With r²SCAN+rVV10, we obtain for the (201) surface of PdSiS3 [C2/m] an E_surf of 0.19 J/m^2.

With r²SCAN, we obtain for Ca2Rh3Si5 (011) [#72] a vacuum work function of 3.94 eV.

Calculations on BaSr2RhO5 (011) [#71] with r²SCAN yield an ionization potential (IP) of 2.54 eV.

With PBE0, we obtain for BaLa2F8 [#2] (no spin) a cell volume per atom of 14.9 A^3/atom.